Calculated properties

| compound | symmetry | system | method | remark | result |
|---|---|---|---|---|---|
| hexagonal La₂O₃ | P3̄m1, #164 | oxygen vacancy complexed with hafnium on the lanthanum site, charge -2, spin 3/2, on the O site with 4 La at a mean 2.39 Å, about C3v symmetry, nucleus: O with 5 La at 2.42 to 2.80 Å, 5.28 Å from the atom with the most spin, mean of 3 alike | DD-PBE0 on HSE06 geometries | the ground state is unsure | isotropic ¹⁷O hyperfine coupling a 0.98 MHz; axial ¹⁷O hyperfine coupling b (A∥ = a + 2b) 0.15 MHz; quadrupole coupling eQVzz/h of ¹⁷O 1.07 MHz; net spin on the atom (in its Voronoi cell) -0.004 electrons |
| clean β-Ga₂O₃(010) surface | - | C atom (bonded to 3 H and N; 2.6 Å above the adsorbate-free surface's top heavy atom; one of 5 alike) of intact adsorbed HfCp(NMe2)3, coverage 0.73 × 10¹⁴ cm⁻² | r2SCAN+rVV10 | the surface is metastable, as it has a lower form; partly dissociated, with a bond stretched by over 18%; a bond of the surface opens | shortest bond length C-H 1.08 Å; longest bond length C-H 1.09 Å; bond length C-N 1.49 Å |
| unmodified α-Al₂O₃(0001) surface | - | reaction AlCl3(TMEDA)* + 3 H* (on O) → Al vacancy holding 3 H + AlCl3(TMEDA)(g) (TMEDA = tetramethylethylenediamine) at a top Al atom (originally bonded to 3 O), surface unit cell of 1.37 nm² | rev-vdW-DF2//r2SCAN+rVV10 | not checked against measurements; a state may be metastable | desorption energy of the etch product 3.25 eV |
| clean Mo(110) | - | O atom (bonded to P, and to 2 Mo of the surface) of intact adsorbed BuPO3H2, coverage 0.65 × 10¹⁴ cm⁻² | r2SCAN ΔSCF on r2SCAN+rVV10 geometries | its lab check passed, but had no case like this | core-level O 1s binding energy (from the Fermi level, calibrated to one measured line) 532.39 eV |
| amorphous HfO2 on amorphous InGaZnO4 | - | O vacancy (charge +2; 1.9 Å into the amorphous HfO2 from the interface; nearest its centre are O at 0.5 Å, Hf at 1.8 Å and Hf at 2.0 Å) in a stack | PBEsol on HSE06 geometries | atoms' shifts narrowly missed their lab check; one small model of the interface; includes a wider rearrangement of the stack; atoms move off their sites; the defect has rebonded away from its first site | initial-state O 1s binding-energy shift caused by the defect (one atom 3.5 Å from the defect's centre, the lower in value of 2 sorts there) -0.36 eV; initial-state O 1s binding-energy shift caused by the defect (one atom 3.5 Å from the defect's centre, the higher in value of 2 sorts there) 0.17 eV; initial-state O 1s binding-energy shift caused by the defect (one atom 3.6 Å from the defect's centre, the lower in value of 2 sorts there) -0.07 eV; initial-state O 1s binding-energy shift caused by the defect (one atom 3.6 Å from the defect's centre, the higher in value of 2 sorts there) 0.52 eV |
| pristine AlN(101̄0) | - | C atom (in C2H6N; bonded to 3 H and N; C-N 1.43 Å) of reacted ZrCp(NMe2)3 (split into C9H17N2Zr (on Al and N) and C2H6N (on Al)), coverage 0.59 × 10¹⁴ cm⁻² | PBEsol ΔSCF on r2SCAN+rVV10 geometries | not checked against measurements; other products may be lower | core-level C 1s binding-energy shift (relative to C bonded to 3 H and N in gaseous ZrCp(NMe2)3) -0.27 eV |
| SiO₂(101) (α-cristobalite, single SiOH: 4.9 nm⁻²) | - | C atom (in C4H10AlO3; bonded to 2 H, O and C) of the adsorbed product of the step O-AlEt2* + O3 → O-AlEt(OOOEt)* (earlier: AlEt3 monomer binds at O-H and loses Et as C2H6), coverage 0.61 × 10¹⁴ cm⁻² | r2SCAN ΔSCF on r2SCAN+rVV10 geometries | its lab check passed, but had no case like this; the product may have lower forms | core-level C 1s binding energy (from the vacuum level of the adsorbate-free surface, calibrated to one measured line) 291.37 eV |
| Sb in place of one Ru atom 4.4 Å below the Ru(10-11) surface | - | - | r2SCAN+rVV10 on rescaled rev-vdW-DF2 geometries | the same calculation in rev-vdW-DF2 missed its lab check on pure metals | substitution energy (Sb taken from gaseous SbH3 minus 3/2 H2, Ru returned to solid Ru) -0.54 eV |
| Ge on Si's site near the interface of pseudomorphic Si0.75Ge0.25 on Si(001) | - | depth 0.7 Å in Si (interface 1), site coordinated by 4 Si | r²SCAN | one site in one model; shallow levels aren't counted | stable charge across the gap of Si0.75Ge0.25 0.00 e |
| layered hexagonal (held flat) AlN with Mg on 16.7% of the cation sites and Zr on 16.7% of the cation sites | - | clamped to the wurtzite phase's (0001) plane at -3% biaxial strain, one quasi-random Al32Mg8Zr8N48 cell | LDA | not checked against measurements | energy relative to the wurtzite film 442.2 meV per formula unit |
| O vacancy near the interface of amorphous Al₂O₃ on one-layer WSe₂ | - | Al₂O₃ (amorphous), 4.8 Å in from interface 1, site with aluminum coordination 3, μ_e at the valence band top of WSe₂ (monolayer), energy referred to O₂ molecules | HSE06+D3(BJ) | one site in one model; not checked against measurements | formation energy (charge +1) 6.32 eV; formation energy (charge 0) 6.81 eV |
| diamond cubic Si | Fd-3m | Au on Si's site next to Se on Si's site, charge +1, spin 1, about C3v symmetry, nucleus: Se with 3 Si at 2.42 to 2.43 Å and 1 Au at 2.74 Å, part of the defect, 2.74 Å from the atom with the most spin | HSE06 | the ground state is unsure | net spin on the atom (in its Voronoi cell) 0.017 electrons; net s spin on the atom (in its PAW sphere) -0.001 electrons; net p spin on the atom (in its PAW sphere) -0.001 electrons; net d spin on the atom (in its PAW sphere) 0.003 electrons |